Calculated properties

Q: What does r2SCAN+U give for triclinic Mg3Fe4V6O24 (P-1, no. 2)?
A: The bulk modulus is 97 GPa.

Q: What does DFT (r2SCAN) give for tetragonal Ca5Mg4Zn (P4/mmm, no. 123)?
A: The energy of formation is -0.10 eV per atom.

Q: What does DFT (r2SCAN) give for tetragonal Y2Ni3RhAs4 (P-4m2, no. 115)?
A: The states at the Fermi level per eV per atom of its element (Y 4d) is 0.31, the states at the Fermi level per eV per atom of its element (Ni 3d) is 0.46, the states at the Fermi level per eV per atom of its element (Rh 4d) is 1.00, the states at the Fermi level per eV per atom of its element (As 4s) is 0.026 and the states at the Fermi level per eV per atom of its element (As 4p) is 0.22.

Task: estimate the DFT (r2SCAN) result for K2Zn(H2P2O7)2·2H2O (P-1).
Answer: elastic constant (C44) 12.2 GPa, elastic constant (C55) 8.2 GPa, elastic constant (C66) 9.4 GPa, elastic constant (C14) 0.3 GPa, elastic constant (C15) 2.6 GPa and elastic constant (C16) 6.3 GPa

Q: What does DFT (r2SCAN) give for orthorhombic MgPt2In (Pmm2, no. 25)?
A: The interband ε2 (3 eV) is 9.3 and the interband ε2 (5 eV) is 6.2.

Q: What does hybrid DFT (HSE06) give for triclinic NiU3O10 (P-1, no. 2)?
A: The calculated least direct gap is 3.41 eV and the calculated band gap with spin-orbit coupling is 3.08 eV.

Q: What does DFT (r2SCAN) give for Nb2Ir9Cu (P4/mmm)?
A: The plasma frequency is 4.86 eV, the rms Fermi velocity is 4.31 ×10⁵ m/s, the resistivity times mean free path is 9.98 ×10⁻¹⁶ Ω m², the lowest plasma frequency is 3.67 eV, the highest plasma frequency is 5.36 eV and the resistivity times mean free path along best axis is 8.05 ×10⁻¹⁶ Ω m².

Q: What does DFT (r2SCAN) give for Cu2SiS3 (Fdd2)?
A: The electron density of states mass is 0.31 m_e, the effective density of conduction states at 300 K is 4.3e+18 per cm³, the distance to the next conduction band is 0.30 eV, the hole mass is 1.1 m_e, the hole density of states mass is 1.0 m_e and the effective density of valence states at 300 K is 2.6e+19 per cm³.

Task: estimate the hybrid DFT (HSE06) result for monoclinic Ra2LaMoO6 (C2/m, no. 12).
Answer: calculated band gap 1.24 eV

Q: What does hybrid DFT (HSE06) give for orthorhombic ZnSn2O2(PO4)2 (Fdd2, no. 43)?
A: The calculated least direct gap is 4.72 eV, the calculated band gap with spin-orbit coupling is 4.71 eV and the calculated least direct gap with spin-orbit coupling is 4.72 eV.

Q: What does DFT (r2SCAN) give for tetragonal Sc2MgIr4Al (P4/mmm, no. 123)?
A: The bulk modulus is 188 GPa.

Q: What does r2SCAN shifted to the HSE06 gap give for orthorhombic Na2AgAs (Cmcm, no. 63)?
A: The refractive index at 589 nm (along a) is 3.22, the refractive index at 589 nm (along b) is 4.40 and the refractive index at 589 nm (along c) is 3.20.

Task: estimate the DFT (r2SCAN) result for tetragonal LaNbGe (P4/nmm, no. 129).
Answer: mean Bader charge (La) 1.14 e, mean Bader charge (Nb) 0.49 e and mean Bader charge (Ge) -1.62 e

Task: estimate the DFT (r2SCAN) result for CaSc3Zn4 (P4/mmm).
Answer: unscreened plasma energy of free electrons 4.06 eV, least unscreened plasma energy over polarisations 3.32 eV, lowest plasmon 13.01 eV, sunlight absorbed by an opaque piece 46 %, daylight through a 10 nm film 31 % and width of hyperbolic range 0.00 eV

Q: What does r2SCAN+rVV10 give for rhombohedral Rb3PaNp3S8 (R-3m, no. 166)?
A: The mean Bader charge (Rb) is 0.81 e, the mean Bader charge (Pa) is 2.20 e, the mean Bader charge (Np) is 1.89 e and the mean Bader charge (S) is -1.29 e.

Q: What does DFT (r2SCAN) give for MgZr2C (R-3m)?
A: The absorption of a small sphere in water (400 to 700 nm) is 19 μm²/μm³ and the absorption of a small sphere in water (700 to 1350 nm) is 5.3 μm²/μm³.

Task: estimate the DFT (r2SCAN) result for orthorhombic YVFe10Co (Imm2, no. 44).
Answer: states at the Fermi level per eV per atom of its element (Y 4d) 0.24, states at the Fermi level per eV per atom of its element (V 3d) 0.44, states at the Fermi level per eV per atom of its element (Fe 3d) 0.39 and states at the Fermi level per eV per atom of its element (Co 3d) 0.38

Task: estimate the DFT (r2SCAN) result for orthorhombic Sc5Ga2Sb2 (Cmce, no. 64).
Answer: magnetisation 0.054 T and spin polarisation at Fermi level 53 %

Q: What does DFT (r2SCAN) give for tetragonal Ta4NiIr (I422, no. 97)?
A: The absorption of a small sphere in water (400 to 700 nm) is 11 μm²/μm³ and the absorption of a small sphere in water (700 to 1350 nm) is 3.8 μm²/μm³.

Q: What does DFT (r2SCAN) give for orthorhombic Fe5Si (Cmmm, no. 65)?
A: The electrons per atom (filled shells, Fe 3d) is 6.8, the band centre from the Fermi level (filled shells, Fe 3d) is -2.61 eV, the electrons per atom (filled shells, Si 3p) is 3.2 and the band centre from the Fermi level (filled shells, Si 3p) is -4.72 eV.

Task: estimate the r2SCAN+rVV10 result for tetragonal Ag2VSe4 (P-42m, no. 111).
Answer: field gradient Vzz (Se) -11.9 ×10²¹ V/m² and field gradient's asymmetry (Se) 0.80

Q: What does DFT (r2SCAN) give for MgAgGa2 (C2/c)?
A: The states at the Fermi level per eV per atom of its element (Ag 4d) is 0.044, the states at the Fermi level per eV per atom of its element (Ga 4s) is 0.099 and the states at the Fermi level per eV per atom of its element (Ga 4p) is 0.33.

Q: What does DFT (r2SCAN) give for WMoNi2P4 (P-6m2)?
A: The elastic constant (C11) is 328 GPa, the elastic constant (C12) is 131 GPa, the elastic constant (C13) is 134 GPa, the elastic constant (C33) is 372 GPa and the elastic constant (C44) is 151 GPa.

Task: estimate the DFT (r2SCAN) result for Y2Ga3Si2 (C2/m).
Answer: energy of formation -0.57 eV per atom

Task: estimate the DFT (r2SCAN) result for orthorhombic SrCu2Zn5 (Immm, no. 71).
Answer: electrons per atom (filled shells, Cu 3d) 9.8, band centre from the Fermi level (filled shells, Cu 3d) -3.30 eV, electrons per atom (filled shells, Zn 3d) 10 and band centre from the Fermi level (filled shells, Zn 3d) -7.38 eV

Q: What does r2SCAN+SOC give for monoclinic strontium pyroborate (P2_1/c, no. 14)?
A: The r2SCAN gap with the coupling is 4.96 eV.

Q: What does hybrid DFT (HSE06) give for orthorhombic chromium phosphate (Pnma, no. 62)?
A: The calculated band gap is 4.04 eV.

Q: What does r2SCAN+rVV10 give for Y6P2Te3S (C2/m)?
A: The reflectance (450 nm) is 25 %, the reflectance (550 nm) is 27 %, the reflectance (633 nm) is 33 % and the reflectance (650 nm) is 33 %.

Q: What does DFT (r2SCAN) give for tetragonal ScTi2AlN (P4/mmm, no. 123)?
A: The bulk modulus is 150 GPa.

Q: What does DFT (r2SCAN) give for orthorhombic SrCuScTeS2 (Cmcm, no. 63)?
A: The field gradient Vzz (Sr) is 2.60 ×10²¹ V/m², the field gradient's asymmetry (Sr) is 0.87, the quadrupole coupling size (Sr) is 19.2 MHz, the highest NQR line (Sr) is 2.99 MHz, the field gradient Vzz (Cu) is 2.74 ×10²¹ V/m² and the field gradient's asymmetry (Cu) is 0.38.

Task: estimate the r2SCAN+rVV10 result for monoclinic Ni5IrSe12 (C2/m, no. 12).
Answer: states at the Fermi level per eV per atom of its element (Ni 3d) 0.14, states at the Fermi level per eV per atom of its element (Ir 5d) 0.20 and states at the Fermi level per eV per atom of its element (Se 4p) 0.23

Q: What does DFT (r2SCAN) give for monoclinic Pd8Pt2Sn (C2/m, no. 12) (remark: metallic, and in good metals electrons carry most of the heat)?
A: The bulk over shear modulus is 3.93, the longitudinal sound speed is 4.41 km/s, the transverse sound speed is 1.92 km/s, the mean sound speed is 2.17 km/s, the Debye temperature is 260 K and the minimum lattice thermal conductivity is 0.74 W/(m K).